First-principles data

We ran r2SCAN meta-GGA on CoRh6Zn (No. 12) and found that its elastic constant (C44) is 142 GPa, its elastic constant (C55) is 107 GPa, its elastic constant (C66) is 156 GPa, its elastic constant (C15) is -32.0 GPa, its elastic constant (C25) is -2.7 GPa and its elastic constant (C35) is 37.2 GPa.